Bi$_{2}$Sb$_{2}$S$_{3}$Te$_{3}$ in Cm, sheet, 2-layer-thick film by PBE+D3(BJ) (remark: doubtful) -> E$_{vac}$ − E$_{CBM}$ 4.7 eV
tungsten molybdenum selenide (WMoSe$_{4}$) in C2/m, sheet, 2-layer-thick film by DFT (LDA) -> E$_{vac}$ − E$_{CBM}$ 4.2 eV
BaNCSCl in P21/m, (010) surface, 4.6 Å film by DFT-PBE -> E$_{vac}$ − E$_{CBM}$ 2.2 eV
lithium beryllium arsenide (LiBeAs) in P4/nmm, (100) face, thickness t = 11.3 Å by HSE06@PBE -> E$_{vac}$ − E$_{CBM}$ 2.7 eV
CSi2 in Imm2, (100) surface, 8.0 Å film by DFT-PBE -> E$_{vac}$ − E$_{CBM}$ 5.0 eV
zinc-blende AlAs in F-43m, (110) surface, 12.2 Å film by PBE0@PBE -> E$_{vac}$ − E$_{CBM}$ 3.8 eV; vs expt.: AlAs (zincblende, F-43m): electron affinity 3.5 eV (298 K)
AlN (aluminium nitride), (10$\bar{1}$0) face, thickness t = 8.1 Å by DFT-r2SCAN -> E$_{vac}$ − E$_{CBM}$ 2.7 eV; vs expt.: AlN (wurtzite, P63mc): electron affinity 1.9 eV (298 K)
NiBr$_{2}$ (nickel dibromide) in R$\bar{3}$m, sheet, layer number N = 1 by PBE+D3(BJ) -> E$_{vac}$ − E$_{CBM}$ 5.1 eV
SC16 gallium(III) arsenide in Pa$\bar{3}$, (110) face, thickness t = 4.9 Å by DFT-HSE06 (remark: doubtful: the cells may differ in a second way, such as a distortion that only some of them made, so their differences needn't come from the stated change) -> E$_{vac}$ − E$_{CBM}$ 4.1 eV; vs expt.: GaAs (F-43m): electron affinity 4.07 eV (single crystal, (110) face, photoelectric threshold minus gap)
rock-salt MgSe in Fm-3m, (110) surface, 5.8 Å film by LAK -> E$_{vac}$ − E$_{CBM}$ 4.1 eV
PtS$_{2}$ (platinum(IV) sulfide) in P$\bar{3}$m1, sheet, 3-layer-thick film by PBE+D3(BJ) -> E$_{vac}$ − E$_{CBM}$ 4.8 eV
In$_{6}$Se$_{5}$S in Cm, sheet, layer number N = 1 by PBE+D3 (remark: doubtful) -> E$_{vac}$ − E$_{CBM}$ 4.5 eV
In$_{2}$TeSe in Cm, sheet, layer number N = 1 by rev-vdW-DF2 -> E$_{vac}$ − E$_{CBM}$ 4.5 eV
ZnSnN$_{2}$ (zinc tin nitride) in P3m1, (11$\bar{2}$0) face, thickness t = 5.1 Å by RPBE -> E$_{vac}$ − E$_{CBM}$ 4.7 eV
In$_{2}$CS in R3m, (11$\bar{2}$0) face, thickness t = 11.5 Å by PBE0 -> E$_{vac}$ − E$_{CBM}$ 3.9 eV
calcium magnesium germanide (CaMgGe) in F$\bar{4}$3m, (110) face, thickness t = 4.8 Å by DFT-PBE -> E$_{vac}$ − E$_{CBM}$ 2.7 eV